Simulation summary

| crystal | symmetry | theory | calculated Eg (direct) [eV] |
|---|---|---|---|
| MgCo2Mn2O8 (magnesium cobalt manganese oxide) | Imm2 | HSE | 3.01 |